Simulation summary

When TiN(111), with a full layer of O in the places of the next N is calculated with r²SCAN+rVV10 (remark: an idealized termination), the d-band centre of top-layer Ti relative to the Fermi level is 0.68 eV.
We ran RPBE ΔSCF on r²SCAN+rVV10 geometries on a C atom (bonded to 2 H, N and C; one of 3 alike) of intact adsorbed NEt3 on pristine Ru(0001) (adsorbate coverage of 0.99 per nm²) (remark: not checked against measurements) and found that its core-level C 1s binding-energy shift (relative to C bonded to 2 H, N and C in gaseous NEt3, after adding the adsorbate-free surface's work function) is -0.41 eV.
We ran r²SCAN on r²SCAN+rVV10 geometries on a surface Si atom (bonded to 4 O, and to N of the adsorbate; 1.5 Å below the adsorbate-free surface's top heavy atom) beside intact adsorbed aniline on dried amorphous SiO2 substrate with exposed, strained silicon sites and 1.4 × 10¹⁴ free OH groups per cm² (adsorbate coverage of 0.69 per nm²) (remark: one small patch, and a learned potential made the glass; the surface is metastable, as it has a lower form) and found that its Bader charge of Si (ground state) is 3.21 e and its Bader charge of Si (with the core hole, counting its charge) is 3.27 e.
We ran r²SCAN on r²SCAN+rVV10 geometries on the reaction Ti-O + H2O → Ti-OH + H-O of one molecule with one Ti-O bond in amorphous TiSi2O6 (at one 1.8 Å bond picked as typical, with the attacked Ti bonded to 5 O, and the leaving O to 1 Si and 1 Ti at an angle of 123° to the bond) (remark: barely checked against measurements; a learned potential made the glass; other bonds change too; probably about 0.2 eV too low, to judge by coupled cluster on molecules; the search is unsure in glasses with a metal; includes the molecule's move from another atom, where it may react more easily; the attacked bond doesn't fully break; a higher saddle may lie on the way) and found that its activation barrier (from the molecule's lowest state beside the bond) is 1.20 eV.
When the reaction O-H* + Ru(C6H6)(chd) → O-Ru(chd)(C6H6·H)* (Ru(C6H6)(chd) = (benzene)(1,3-cyclohexadiene)ruthenium) on a-HfO2 with a surface OH coverage of 6.7 per nm² (lateral cell area 1.19 nm², under 10 Pa of gas) is calculated with transition-state theory on optB88-vdW//r²SCAN+rVV10 (remark: r2SCAN+rVV10 missed its lab check on sticking probabilities; a lower path may exist; one patch of a glass that a learned potential made; the product can fall back, so it assumes a further step that takes 1 s; with estimated vibrations), the log10 of the net rate per site in s⁻¹, ignoring competing reactions (150 °C) is -12.7, the log10 of the net rate per site in s⁻¹, ignoring competing reactions (250 °C) is -12.2, the log10 of the net rate per site in s⁻¹, ignoring competing reactions (350 °C) is -12.7 and the log10 of the net rate per site in s⁻¹, ignoring competing reactions (450 °C) is -13.0.
When an O atom (neighbours Ga at 1.95 Å (which has 4 O), Zn at 2.11 Å (4 O), Zn at 2.17 Å (5 O), In at 2.20 Å (5 O); 2.24 Å from the defect) at an O vacancy (charge +2; the missing O was bonded to 1 In, 1 Ga and 2 Zn; nearest metals Zn at 1.9 Å, Ga at 2.4 Å, Zn at 2.5 Å, In at 2.6 Å and Ga at 3.4 Å) in a-InGaZnO4 (broadening width 1 eV, energies corrected to reproduce the experimental peak in ZnO) is calculated with r²SCAN with half a core hole (remark: not checked against measurements; a learned potential made the glass; includes a lasting rearrangement of the glass), the peak cross-section of the O K-edge absorption (1st of 2 peaks) is 1.69 Mb and the peak cross-section of the O K-edge absorption (2nd of 2 peaks) is 0.45 Mb.
When the gas-phase reaction AlHMe2 → AlMe2 + H is calculated with r²SCAN-D4//PBE0-D3(BJ) (remark: not checked against measurements), the bond dissociation enthalpy at 298 K is 339.4 kJ/mol.
When the reaction Si-N + CH3OH → Si-OCH3 + H-N of one molecule with one Si-N bond in hydrogenated amorphous silicon nitride (SiN:H) with 20% H (modelled as Si44N62H26) (at one 1.76 Å bond picked as typical, with the attacked Si bonded to 4 N, and the leaving N to 1 H and 2 Si at angles of 103° and 121° to the bond) is calculated with transition-state theory on r²SCAN+rVV10 (remark: not checked against measurements; the glass is a bond-switching model; other bonds change too; may be several orders of magnitude too high; the attacked bond doesn't fully break; no tunnelling or back reaction), the log10 of the rate per bond in s⁻¹ (in equilibrium with the gas at 1 bar, 25 °C) is -40.8.
We ran transition-state theory with Eckart tunneling on PW6B95-D3(BJ)//ωB97X-D3(BJ) on the gas-phase reaction WF6 + cyclo[OSiH2OSiH2] → W(OSiH2OSiH2F)F5 (second reactant: a molecular model of a siloxane ring of two Si; surface modeled: silica) (remark: not checked against measurements; overstated, as the saddle lies below the reactants) and found that its log10 of the rate constant in cm³ molecule⁻¹ s⁻¹ (100 °C, high-pressure limit) is -13.6, its log10 of the rate constant in cm³ molecule⁻¹ s⁻¹ (200 °C, high-pressure limit) is -13.7, its log10 of the rate constant in cm³ molecule⁻¹ s⁻¹ (300 °C, high-pressure limit) is -13.8 and its log10 of the rate constant in cm³ molecule⁻¹ s⁻¹ (400 °C, high-pressure limit) is -13.9.
When carbon on the aluminum site adjacent to hydrogen in an interstitial position in alpha-Al2O3 (charge +1, spin 1/2, about C1 symmetry, nucleus: H with 1 O at 0.98 Å, part of the defect, 2.16 Å from the atom with the most spin) is calculated with HSE (remark: this charge is never the stable one), the principal ¹H hyperfine value (smallest in size) is -1.84 MHz, the principal ¹H hyperfine value (middle in size) is -5.82 MHz and the principal ¹H hyperfine value (largest in size) is 8.20 MHz.
We ran rev-vdW-DF2 on an adlayer of atomic I on Sc/Si-terminated ScSi(010) (axes c < a < b) (1.16 nm² cell) (remark: not checked against measurements; the program warned about an electronic state) and found that its mean formation energy per adsorbate (0.9 per nm², against I2(g)) is -2.73 eV, its mean formation energy per adsorbate (1.7 per nm², against I2(g)) is -2.69 eV, its mean formation energy per adsorbate (2.6 per nm², against I2(g)) is -2.64 eV, its mean formation energy per adsorbate (3.4 per nm², against I2(g)) is -2.61 eV, its mean formation energy per adsorbate (4.3 per nm², against I2(g)) is -2.52 eV and its mean formation energy per adsorbate (5.2 per nm², against I2(g)) is -2.44 eV.
We ran harmonic transition-state theory on optB88-vdW//rev-vdW-DF2 on the reaction Si3H8* + F* → SiH3SiH2SiH2* + HF* on Si-terminated IrSi(011) (axes b < a < c) (remark: the same calculation in rev-vdW-DF2 missed its lab check on barriers; an adsorbate has partly split) and found that its log10 of the backward rate constant in s⁻¹ (300 °C, per site at unit coverages) is -2.5.